formula; symmetry; case; theory; work function [eV]
CoNiGeSi (010) surface; Pmn2₁; slab thickness = 5.3 Å; GGA-PBE; 4.71